DFT results

- In-Ga-Zn oxide (amorphous, 1:2:1 metal atomic ratio), O atom (bonded to 1 In and 2 Ga; 2.56 Å from the defect) at an O vacancy (charge +2; the missing O was bonded to 3 Ga; nearest metals Ga at 2.5 Å, Ga at 2.6 Å, Ga at 2.8 Å, Zn at 3.5 Å and Ga at 3.6 Å): r²SCAN (remark: not checked against measurements; a learned potential made the glass; includes a lasting rearrangement of the glass; without the cell's charged background, about 0.2 eV higher per unit of positive charge; with the core hole its sign may differ) initial-state contribution to the O 1s binding energy shift from the average over O atoms in the defect-free film 0.16 eV, initial-state O 1s core-level shift (CLS) from the same atom's binding energy in the pristine structure -0.07 eV
- amorphous In-Ga-Zn oxide (In:Ga:Zn = 3:1:1), O atom (bonded to 2 In and 1 Zn; 3.41 Å from the defect) at interstitial H (charge +1; as a hydroxyl; nearest metals Ga at 2.5 Å, Zn at 2.6 Å, In at 2.7 Å, In at 2.9 Å and In at 3.1 Å): r²SCAN (remark: not checked against measurements; a learned potential made the glass; without the cell's charged background, about 0.2 eV higher per unit of positive charge; with the core hole its sign may differ) initial-state contribution to the O 1s binding energy shift from the average over O atoms in the defect-free film -0.33 eV, initial-state O 1s core-level shift (CLS) from the same atom's binding energy in the pristine structure 0.04 eV
- amorphous InGaZnO4 (a-InGaZnO4), O atom (bonded to 3 In and 1 Zn; 3.41 Å from the defect) at an O vacancy (charge 0; the missing O was bonded to 2 Ga and 1 Zn; nearest metals Ga at 1.6 Å, Ga at 1.6 Å, Zn at 2.0 Å, Zn at 3.8 Å and In at 3.8 Å): r²SCAN (remark: not checked against measurements; a learned potential made the glass; with the core hole its sign may differ) initial-state contribution to the O 1s binding energy shift from the average over O atoms in the defect-free film 0.38 eV, initial-state O 1s core-level shift (CLS) from the same atom's binding energy in the pristine structure 0.08 eV
- amorphous In-Ga mixed oxide with a molar In-to-Ga ratio of 3:1, O atom (bonded to 1 In and 2 Ga; 2.99 Å from the defect) at an O vacancy (charge 0; the missing O was bonded to 4 In; nearest metals In at 1.8 Å, In at 2.2 Å, In at 2.3 Å, In at 2.4 Å and Ga at 3.6 Å): r²SCAN (remark: not checked against measurements; a learned potential made the glass; with the core hole its sign may differ) initial-state contribution to the O 1s binding energy shift from the average over O atoms in the defect-free film 0.23 eV, initial-state O 1s core-level shift (CLS) from the same atom's binding energy in the pristine structure 0.10 eV
- In-Ga-Zn oxide (amorphous, 4:2:3 metal atomic ratio), O atom (bonded to 1 In and 2 Zn; 3.71 Å from the defect) at an O vacancy holding one H (charge -1; as H on metal; the missing O was bonded to 2 In and 2 Zn; nearest metals Zn at 1.8 Å, Zn at 1.9 Å, In at 2.1 Å, In at 2.5 Å and Zn at 3.6 Å): r²SCAN (remark: not checked against measurements; a learned potential made the glass; it may ionize in a larger cell; metals trap two of the electrons, and in HSE06 such forms are almost never as stable as charge +1; without the cell's charged background, about 0.2 eV higher per unit of positive charge; with the core hole its sign may differ) initial-state contribution to the O 1s binding energy shift from the average over O atoms in the defect-free film -0.07 eV, initial-state O 1s core-level shift (CLS) from the same atom's binding energy in the pristine structure -0.21 eV
- amorphous In2O3 (a-In2O3), O atom (bonded to 3 In; 1.93 Å from the defect) at an O vacancy (charge +2; the missing O was bonded to 4 In; nearest metals In at 1.9 Å, In at 2.3 Å, In at 2.6 Å, In at 2.8 Å and In at 3.0 Å): r²SCAN (remark: not checked against measurements; a learned potential made the glass; without the cell's charged background, about 0.2 eV higher per unit of positive charge; with the core hole its sign may differ) initial-state contribution to the O 1s binding energy shift from the average over O atoms in the defect-free film 0.22 eV, initial-state O 1s core-level shift (CLS) from the same atom's binding energy in the pristine structure 0.40 eV
- amorphous Ga2O3 (a-Ga2O3), O atom (bonded to 3 Ga; 1.73 Å from the defect) at interstitial H (charge +1; as a hydroxyl; nearest metals Ga at 2.4 Å, Ga at 2.5 Å, Ga at 2.5 Å, Ga at 2.7 Å and Ga at 2.8 Å): r²SCAN (remark: not checked against measurements; a learned potential made the glass; without the cell's charged background, about 0.2 eV higher per unit of positive charge; with the core hole its sign may differ) initial-state contribution to the O 1s binding energy shift from the average over O atoms in the defect-free film 0.73 eV, initial-state O 1s core-level shift (CLS) from the same atom's binding energy in the pristine structure 0.48 eV
- In-Ga-Zn oxide (amorphous, 2:3:1 metal atomic ratio), O atom (bonded to 2 In and 1 Ga; 3.24 Å from the defect) at an O vacancy holding two H (charge 0; as two H on metals; the missing O was bonded to 1 In and 2 Ga; nearest metals Ga at 1.8 Å, In at 2.1 Å, Ga at 2.5 Å, Zn at 3.3 Å and Ga at 3.4 Å): r²SCAN (remark: not checked against measurements; a learned potential made the glass; with the core hole its sign may differ) initial-state contribution to the O 1s binding energy shift from the average over O atoms in the defect-free film 0.02 eV, initial-state O 1s core-level shift (CLS) from the same atom's binding energy in the pristine structure 0.02 eV
- In-Ga-Zn oxide (amorphous, 1:3:6 metal atomic ratio), O atom (bonded to 1 Ga and 2 Zn; 2.81 Å from the defect) at an O vacancy holding one H (charge +1; as H on metal; the missing O was bonded to 2 Ga and 2 Zn; nearest metals Ga at 1.9 Å, Zn at 2.1 Å, Zn at 2.5 Å, Ga at 3.0 Å and Zn at 3.1 Å): r²SCAN (remark: not checked against measurements; a learned potential made the glass; without the cell's charged background, about 0.2 eV higher per unit of positive charge; with the core hole its sign may differ) initial-state contribution to the O 1s binding energy shift from the average over O atoms in the defect-free film 0.08 eV, initial-state O 1s core-level shift (CLS) from the same atom's binding energy in the pristine structure 0.02 eV
- In-Ga-Zn oxide (amorphous, 10:1:1 metal atomic ratio), O atom (bonded to 4 In; 3.87 Å from the defect) at an O vacancy holding two H (charge +2; as one H on metal and a hydroxyl; the missing O was bonded to 3 In and 1 Zn; nearest metals In at 1.9 Å, In at 2.3 Å, Zn at 2.6 Å, In at 2.8 Å and In at 3.4 Å): r²SCAN (remark: not checked against measurements; a learned potential made the glass; without the cell's charged background, about 0.2 eV higher per unit of positive charge; with the core hole its sign may differ) initial-state contribution to the O 1s binding energy shift from the average over O atoms in the defect-free film 0.28 eV, initial-state O 1s core-level shift (CLS) from the same atom's binding energy in the pristine structure 0.23 eV
- In-Ga-Zn oxide (amorphous, 1:1:2 metal atomic ratio), O atom (bonded to 1 Ga and 2 Zn; 3.91 Å from the defect) at an O vacancy (charge 0; the missing O was bonded to 1 In, 1 Ga and 2 Zn; nearest metals In at 1.5 Å, Zn at 2.2 Å, Zn at 2.3 Å, Ga at 2.7 Å and Zn at 3.5 Å): r²SCAN (remark: not checked against measurements; a learned potential made the glass; with the core hole its sign may differ) initial-state contribution to the O 1s binding energy shift from the average over O atoms in the defect-free film -0.57 eV, initial-state O 1s core-level shift (CLS) from the same atom's binding energy in the pristine structure -0.15 eV
- In-Ga-Zn oxide (amorphous, 5:1:6 metal atomic ratio), O atom (bonded to 2 In and 1 Zn; 1.82 Å from the defect) at interstitial H (charge -1; as a hydroxyl; nearest metals In at 2.6 Å, Zn at 2.6 Å, In at 2.7 Å, Zn at 2.7 Å and In at 2.8 Å): r²SCAN (remark: not checked against measurements; a learned potential made the glass; the structure isn't a minimum in HSE06; it may ionize in a larger cell; metals trap two of the electrons, and in HSE06 such forms are almost never as stable as charge +1; without the cell's charged background, about 0.2 eV higher per unit of positive charge; with the core hole its sign may differ) initial-state contribution to the O 1s binding energy shift from the average over O atoms in the defect-free film -0.32 eV, initial-state O 1s core-level shift (CLS) from the same atom's binding energy in the pristine structure 0.01 eV
- In-Ga-Zn oxide (amorphous, 1:1:4 metal atomic ratio), O atom (bonded to 1 In and 3 Zn; 3.08 Å from the defect) at interstitial H (charge +1; as a hydroxyl; nearest metals Zn at 2.3 Å, Ga at 2.5 Å, Zn at 2.5 Å, In at 2.6 Å and Zn at 2.9 Å): r²SCAN (remark: not checked against measurements; a learned potential made the glass; includes a lasting rearrangement of the glass; without the cell's charged background, about 0.2 eV higher per unit of positive charge; with the core hole its sign may differ) initial-state contribution to the O 1s binding energy shift from the average over O atoms in the defect-free film 0.15 eV, initial-state O 1s core-level shift (CLS) from the same atom's binding energy in the pristine structure 0.10 eV
- In-Ga-Zn oxide (amorphous, 2:1:3 metal atomic ratio), O atom (bonded to 3 In and 1 Zn; 2.76 Å from the defect) at an O vacancy holding one H (charge +1; as H on metal; the missing O was bonded to 2 In and 1 Zn; nearest metals Zn at 1.8 Å, In at 2.0 Å, In at 2.3 Å, In at 3.3 Å and Zn at 3.5 Å): r²SCAN (remark: not checked against measurements; a learned potential made the glass; without the cell's charged background, about 0.2 eV higher per unit of positive charge; with the core hole its sign may differ) initial-state contribution to the O 1s binding energy shift from the average over O atoms in the defect-free film 0.25 eV, initial-state O 1s core-level shift (CLS) from the same atom's binding energy in the pristine structure 0.25 eV
- amorphous Ga-Zn oxide (Ga:Zn = 2:1), O atom (bonded to 2 Ga and 1 Zn; 2.66 Å from the defect) at an O vacancy (charge +2; the missing O was bonded to 3 Ga; nearest metals Ga at 2.4 Å, Ga at 2.5 Å, Ga at 2.6 Å, Ga at 2.8 Å and Zn at 3.0 Å): r²SCAN (remark: not checked against measurements; a learned potential made the glass; includes a lasting rearrangement of the glass; without the cell's charged background, about 0.2 eV higher per unit of positive charge; with the core hole its sign may differ) initial-state contribution to the O 1s binding energy shift from the average over O atoms in the defect-free film 0.47 eV, initial-state O 1s core-level shift (CLS) from the same atom's binding energy in the pristine structure 0.23 eV
- amorphous In-Ga mixed oxide with a molar In-to-Ga ratio of 1:5, O atom (bonded to 3 Ga; 3.29 Å from the defect) at interstitial H (charge +1; as a hydroxyl; nearest metals Ga at 2.5 Å, Ga at 2.5 Å, Ga at 2.7 Å, Ga at 2.8 Å and Ga at 3.1 Å): r²SCAN (remark: not checked against measurements; a learned potential made the glass; without the cell's charged background, about 0.2 eV higher per unit of positive charge; with the core hole its sign may differ) initial-state contribution to the O 1s binding energy shift from the average over O atoms in the defect-free film 0.58 eV, initial-state O 1s core-level shift (CLS) from the same atom's binding energy in the pristine structure 0.85 eV
- amorphous In-Ga mixed oxide with a molar In-to-Ga ratio of 1:1, O atom (bonded to 1 In and 2 Ga; 3.51 Å from the defect) at an O vacancy (charge 0; the missing O was bonded to 3 In and 1 Ga; nearest metals Ga at 1.8 Å, In at 1.8 Å, In at 2.2 Å, In at 2.5 Å and Ga at 3.3 Å): r²SCAN (remark: not checked against measurements; a learned potential made the glass; with the core hole its sign may differ) initial-state contribution to the O 1s binding energy shift from the average over O atoms in the defect-free film 0.22 eV, initial-state O 1s core-level shift (CLS) from the same atom's binding energy in the pristine structure -0.02 eV
- amorphous Ga-Zn mixed oxide with a molar Ga-to-Zn ratio of 1:1, O atom (bonded to 1 Ga and 2 Zn; 3.48 Å from the defect) at an O vacancy holding one H (charge -1; as H on metal; the missing O was bonded to 2 Ga and 2 Zn; nearest metals Ga at 1.3 Å, Zn at 1.8 Å, Zn at 2.1 Å, Zn at 3.2 Å and Zn at 3.4 Å): r²SCAN (remark: not checked against measurements; a learned potential made the glass; metals trap two of the electrons, and in HSE06 such forms are almost never as stable as charge +1; without the cell's charged background, about 0.2 eV higher per unit of positive charge; with the core hole its sign may differ) initial-state contribution to the O 1s binding energy shift from the average over O atoms in the defect-free film -0.68 eV, initial-state O 1s core-level shift (CLS) from the same atom's binding energy in the pristine structure -0.17 eV
- amorphous In-Zn mixed oxide with a molar In-to-Zn ratio of 1:3, O atom (bonded to 2 In and 2 Zn; 3.05 Å from the defect) at an O vacancy holding two H (charge +2; as one H on metal and a hydroxyl; the missing O was bonded to 1 In and 3 Zn; nearest metals Zn at 2.0 Å, Zn at 2.3 Å, Zn at 2.4 Å, In at 2.4 Å and Zn at 3.2 Å): r²SCAN (remark: not checked against measurements; a learned potential made the glass; without the cell's charged background, about 0.2 eV higher per unit of positive charge; with the core hole its sign may differ) initial-state contribution to the O 1s binding energy shift from the average over O atoms in the defect-free film -0.07 eV, initial-state O 1s core-level shift (CLS) from the same atom's binding energy in the pristine structure 0.06 eV
- amorphous In-Zn oxide (In:Zn = 1:1), O atom (bonded to 4 Zn; 3.12 Å from the defect) at interstitial H (charge -1; as a hydroxyl; nearest metals Zn at 2.2 Å, Zn at 2.4 Å, In at 2.6 Å, In at 2.6 Å and In at 2.7 Å): r²SCAN (remark: not checked against measurements; a learned potential made the glass; metals trap two of the electrons, and in HSE06 such forms are almost never as stable as charge +1; includes a lasting rearrangement of the glass; without the cell's charged background, about 0.2 eV higher per unit of positive charge; with the core hole its sign may differ) initial-state contribution to the O 1s binding energy shift from the average over O atoms in the defect-free film -0.11 eV, initial-state O 1s core-level shift (CLS) from the same atom's binding energy in the pristine structure -0.43 eV
- amorphous In-Ga-Zn oxide (In:Ga:Zn = 2:1:1), O atom (bonded to 2 Ga and 2 Zn; 3.32 Å from the defect) at interstitial H (charge -1; as H on metal; nearest metals Ga at 1.7 Å, Ga at 1.7 Å, Ga at 2.8 Å, Ga at 3.1 Å and Zn at 3.3 Å): r²SCAN (remark: not checked against measurements; a learned potential made the glass; usually not the lowest form at this charge; without the cell's charged background, about 0.2 eV higher per unit of positive charge; with the core hole its sign may differ) initial-state contribution to the O 1s binding energy shift from the average over O atoms in the defect-free film 0.57 eV, initial-state O 1s core-level shift (CLS) from the same atom's binding energy in the pristine structure 0.08 eV